First-principles data

Cu vacancy in CuInSiS4 (space group I-4) was studied in r2SCAN with HSE06 band edges (remark: further charges may be stable), where its acceptor ionization energy (0/1−) equals 0.43 eV and its charge-state transition level (0/1−) under the CBM equals 2.29 eV.